Compound; Space group; Case; Method; Remark; Result
CH₂N on Si-terminated hexagonal MoSi₂(10-11); -; -; rev-vdW-DF2; -; "sum of net atomic Bader charges over the adsorbate -2.02 e; ΔWF on adsorption, 1.07 nm² per adsorbate -0.27 eV; upper end of the adsorbate's harmonic vibrational spectrum 2958 1/cm"
initially bare Mo(100), after adsorbing 15.2 N per nm²; -; reaction 1/2 N2(g) → N(surface), 0.79 nm² cell; r²SCAN+rVV10; "this method missed its lab check; a rebuilt layer, which a real surface needn't reach; r2SCAN+rVV10's magnetism here may be an artefact"; "integral reaction energy at this coverage, averaged from zero coverage -1.60 eV; mean reaction energy between 10.1 nm⁻² and this coverage -0.52 eV"
Ru; P63/mmc; Ir on Ru's site at the basal ⟨a⟩ edge dislocation, Burgers vector 1/3⟨11-20⟩, line along ⟨1-100⟩, glide plane (0001), one defect per 9.3 Å of line; DFT (PBEsol); -; "distance between Ir and its closest neighboring atom in the bulk 2.64 Å; Löwdin charge of Ir in the bulk 0.27 e"
a-Si₃N₄ with an areal density of 4.3 per nm² for NH₂ and 4.3 per nm² for NH; -; "reaction N-[C4H8O]* + HfCp2Me2 → N-Hf(C5H5)2Me* + [C4H8O]Me* (HfCp2Me2 = bis(cyclopentadienyl)dimethylhafnium) at a full inhibitor layer of butanal (bound by butanal → C4H8O*; 0.9 per nm²), 1.16 nm² cell"; optB88-vdW//r²SCAN+rVV10; "not checked against measurements; a structure isn't fully relaxed; from a constrained structure, not a true saddle; its edge-sharing tetrahedra may be unusually reactive; one patch of a glass that a learned potential made; the slab has a lower form"; "transition-state level, with the zero of energy at the separated reactants 3.38 eV; activation energy from the adsorbed state 4.48 eV"
α-cristobalite SiO₂(101) with 4.9 single Si-OH groups per nm²; -; "reaction O-Hf(NEtMe)3* + HCOOH → O-Hf(NEtMe)2(O2CH)* + HNEtMe (co-reactant's ligand exchange; following O-H* + Hf(NEtMe)4 → O-Hf(NEtMe)3* + HNEtMe; the grafted Hf is bonded to one O and one OH of the surface), 1.63 nm² cell"; ωB97M-V//r²SCAN+rVV10; "r2SCAN+rVV10 missed its lab check on barriers; a higher saddle may lie on the way; a lower path may exist; the saddle may be that of another motion"; "activation barrier relative to the adsorbed state 0.57 eV; ΔE‡ measured from the infinitely separated reactants -0.17 eV"
amorphous In-Ga-O with In:Ga = 2:1; -; "O atom (bonded to 3 In and 1 Ga; 2.64 Å from the defect) at an O vacancy holding two H (charge +2; as one H on metal and a hydroxyl; the missing O was bonded to 4 In; nearest metals In at 2.1 Å, In at 2.2 Å, In at 2.3 Å, In at 2.6 Å and In at 3.6 Å)"; DFT (r2SCAN); "not checked against measurements; a learned potential made the glass; without the cell's charged background, about 0.2 eV higher per unit of positive charge; with the core hole its sign may differ"; "O 1s binding energy shift in the initial-state approximation, relative to the O mean in the pristine film 0.13 eV; initial-state O 1s core-level binding energy shift relative to the same atom in the defect-free structure 0.13 eV"
antipolar orthorhombic (Pbca) HfO2 with Mg on 9.38% of the cation sites and compensating vacancies on 4.69% of the O sites; -; stress-free, one quasi-random Hf29Mg3O61 cell; DFT (r2SCAN); not checked against measurements; energy referenced to the polar Pca21 structure -12.4 meV per formula unit
gas-phase formation of Al(SiH₃)(CH₃)Cl and SiH₃CH₃ from Al(CH₃)₂Cl and Si₂H₆ by silylation; -; -; ωB97M-V//ωB97X-D3(BJ); not checked against measurements; activation enthalpy ΔH‡ at 298 K for the singlet pathway from isolated reactants 138.7 kJ/mol
aqueous cleavage of the Si-O bond of Si(OCH3)2(CH2OC(O)(CH2CH2CH3))-OCH3 by OH⁻; -; 3 further explicit waters, etchant at 1 mol/L, associative path; LC-ωPBE-D3(BJ)/SMD//B3LYP-D4; this method missed its lab check; "complexation free energy at 25 °C (reactant complex minus separated reactants) 38.2 kJ/mol; ΔG_TS1 referenced to the separate reactants (Si–O bond making and H transfer, T = 25 °C) 70.5 kJ/mol; G(adduct intermediate) − G(separated reactants) at 25 °C 17.9 kJ/mol; ΔG_TS2 (Si-O breaking + H transfer, T = 25 °C, relative to the free reactants) 40.9 kJ/mol; free energy of the product complex with respect to the isolated reactants at 25 °C -12.4 kJ/mol"
rhombohedral indium monoselenide; -; ruthenium in an interstitial position; DD-RSH-CAM; -; "nearest-neighbor Ru-Se distance (charge state +1) 2.72 Å; nearest-neighbor Ru-In distance (charge state 0) 2.71 Å; nearest-neighbor Ru-In distance (charge state -1) 2.66 Å"
Re2P; Pnma; r2SCAN structure, axes b < a < c; r²SCAN+SOC; -; average Fermi velocity 4.71 ×10⁵ m/s
orthorhombic nickel monosilicide; No. 62; random distribution of Ni on the Si sublattice, 12.0 per 100 lattice sites, or 24% of the Si sites; DFT (PBEsol); "the lattice partly rebuilt itself on relaxing; a cell changed shape, which a film might not allow"; DOS at EF 0.46 states/(eV atom)
amorphous HfO₂ with 6.7 OH/nm²; -; "reaction EtOH → OEt* + H* (by O-H scission; EtOH = ethanol), 1.19 nm² cell"; ωB97M-V//r²SCAN+rVV10; "not checked against measurements; one patch of a glass that a learned potential made"; reaction energy from the separated reactants to the adsorbed products -1.03 eV
gas-phase formation of W(SiH₃)Br₄ and SiH₃Br from WBr₅ and Si₂H₆ by silylation; -; -; transition-state theory with Eckart tunneling on PW6B95-D3(BJ)//ωB97X-D3(BJ); "not checked against measurements; strong spin-orbit coupling is left out"; "log10 of the bimolecular rate constant in cm³/(molecule·s) at 100 °C (high-pressure limit) -28.7; log10 of the bimolecular rate constant in cm³/(molecule·s) at 200 °C (high-pressure limit) -26.0; log10 of the bimolecular rate constant in cm³/(molecule·s) at 300 °C (high-pressure limit) -24.2; log10 of the bimolecular rate constant in cm³/(molecule·s) at 400 °C (high-pressure limit) -22.9"
H-covered Si(001)-2×1 with rebonded SB steps; -; reaction Cl(g) + H* → HCl(g) (abstraction by a radical) at a surface Si atom that is rebonded to a step, 4.73 nm² cell; rev-vdW-DF2//r²SCAN+rVV10; "not checked against measurements; the path is probably at a poor site"; "E_rxn (separated products vs. separated reactants) -1.13 eV; energy of the adsorbed products relative to the separated reactants, before desorption -1.37 eV; ΔE_des of the gaseous product 0.24 eV"
gas-phase dissociation CF3Cl⁻ (much stretched) → CF2Cl + F⁻; -; -; ωB97M-V//ωB97X-D3(BJ); not checked against measurements; ΔE_diss(0 K) 2.31 eV
the aqueous oxidation of the Si-Si bond of Si(OH)-Si under the dimer of a nine-atom cage cut from Si(100) and capped with H (a cluster model of silicon) by H2O2; -; 3 further explicit waters, etchant at 1 mol/L, multistep oxidation; B3LYP-D4/C-PCM; this method missed its lab check; free energy difference at 25 °C between the two points that fix the ωB97M-V barrier (upper minus lower) 91.0 kJ/mol
the aqueous cleavage of the Si-O bond of Si(OH)3-OCH3 (a cluster model of deposited SiO2) by F⁻; -; 3 further explicit waters, etchant at 1 mol/L, associative path; r²SCAN-D4/SMD//B3LYP-D4; "this method missed its lab check; the change with temperature is unreliable"; log₁₀(k_TST/s⁻¹) per bond (80 °C, [etchant] = 1 M) 2.4
Cu; Fm-3m; cleavage through a sheet of W on Cu sites in the (111) plane, 4.52 W per nm² or 1 per 4 primitive cells of the plane, neutral cell, cut between atomic planes 2.06 Å apart; r²SCAN+rVV10 on r²SCAN geometries; the same calculation in r2SCAN missed its lab check; "relaxed ΔW_sep per W atom (bulk-to-surface E_seg, negative if embrittling) 0.36 eV; relative change in relaxed cleavage energy compared with the pristine crystal 7.0 %"
Cl atom adsorbed on Rh(111) at a Cl precoverage of 6.0 nm⁻²; -; 1.01 nm² cell; optB88-vdW//rev-vdW-DF2; the same calculation in rev-vdW-DF2 missed its lab check on clean surfaces; "surface binding energy of the adsorbate, Eb (negative if bound) -3.00 eV; adsorption energy relative to that on the clean surface (positive = destabilized) 0.52 eV"
interstitial C at the (114)[1-10] symmetric tilt grain boundary in C11b WSi2; -; one solute atom per 0.82 nm²; RPBE; not checked against measurements; Rice-Wang change in work of separation per solute atom, solute at its most stable site on either fracture surface (negative if embrittling) -1.49 eV
substitutional P at the Ni site of the Σ5 (210)[001] symmetric tilt grain boundary in CsCl-type NiAl; -; one solute atom per 0.73 nm²; DFT (r2SCAN); not checked against measurements; impurity segregation energy at the most favourable site with respect to a substitutional lattice site in bulk NiAl (negative = exothermic) -1.49 eV
amorphous In-Ga-Zn-O (In:Ga:Zn = 10:1:1); -; "In atom (bonded to 5 O; 3.32 Å from the defect) at interstitial H (charge -1; as H on metal; nearest metals In at 1.9 Å, In at 1.9 Å, In at 2.4 Å, Zn at 2.7 Å and In at 3.0 Å)"; DFT (r2SCAN); "not checked against measurements; a learned potential made the glass; usually not the lowest form at this charge; without the cell's charged background, about 0.2 eV higher per unit of positive charge; with the core hole its sign may differ"; "In 1s binding energy shift in the initial-state approximation, relative to the In mean in the pristine film 0.28 eV; initial-state In 1s core-level binding energy shift relative to the same atom in the defect-free structure 0.11 eV"
c-boron nitride; -; complex formed by oxygen incorporated on the nitrogen sublattice and a nitrogen vacancy, in its lowest form at each charge; hybrid DFT (HSE06); "the pair may not be bound; not checked against measurements"; "charge-state transition level (2+/0) referenced to the VBM 3.04 eV; pressure coefficient of the (+2/0) charge transition level with respect to the valence band edge -3 meV/GPa; ∂(E_CBM − ε(+2/0))/∂P 6 meV/GPa"
gaseous Ta(OMe)2⁻; -; triplet, anion of: dimethoxotantalum; ωB97M-V//ωB97X-D3(BJ); "the singlet is spin-contaminated, so the true gap is probably about twice this; a ground state's spin is unsure"; ΔE(triplet → singlet) excluding zero-point energy 0.32 eV
gas-phase reaction NiF2 → NiF + F; -; -; CCSD(T)//PBE0-D3(BJ); "the program warned about an electronic state; a large T1 diagnostic"; bond dissociation enthalpy at 298 K 503.6 kJ/mol
free-standing (111) slab of polar orthorhombic (Pca21) ZrO₂ with 3 cation layers; -; polar axis c, with 1 × (OH⁻ added on the positive face and H⁺ added on the negative face) per 46 Å² cell; LDA on r²SCAN+rVV10 geometries; not checked against measurements; "surface energy (mean of both faces, relative to the crystal and free H2O at 0 K) 1.10 J m-2; relative energy ΔE taking the bulk m-phase (P21/c) and isolated H₂O at 0 K as zero 564.5 meV per cation; E(parent bulk) − E(monoclinic P21/c bulk) 40.1 meV per cation; ΔE per surface charge pair added by H₂O uptake, vs. the bare slab (negative if favorable) -2.053 eV"
amorphous InGaZnO4 (cooled at 3 K/ps); -; Zn atom (bonded to 5 O at 1.96 to 2.21 Å), defect-free, quenched sample 7; r²SCAN with semicore states; "such values missed their lab check; a learned potential made the glass"; ⁶⁷Zn NQCC (C_Q) -23.9 MHz
cubic carbon; No. 227; substitutional Sc on the C site at the (111) intrinsic stacking fault, charge -1; PBEsol on rescaled r²SCAN geometries (VASP); not checked against measurements; segregation energy at the site closest to the fault plane (negative = bound) -0.937 eV
[Ag(C₃H₄N₂)(OH)] species in an aqueous medium; -; "linear, singlet, ligand bound by 1 ring N, protonated at ring N; ligand, in any protonation state: pyrazole"; ωB97M-V/SMD//B3LYP-D4 with 12 explicit outer waters; -; total IAO charge on the outer water molecules -0.14 e
4H-silicon carbide; -; complex formed by a carbon self-interstitial and hydrogen in an interstitial position, 4H polytype, charge 0, spin 1/2, about Cs symmetry, nucleus: C with 1 C at 1.40 Å and 2 Si at 1.77 to 1.78 Å, part of the defect and with the most spin; r²SCAN on HSE06 geometries; -; N↑ − N↓ in the atom's Voronoi cell 0.590 electrons
gaseous NMe2; -; name: dimethylaminyl radical; r²SCAN-D4//ωB97X-D3(BJ); this method's mean absolute error is over its lab check's limit; EA_adiab 0.40 eV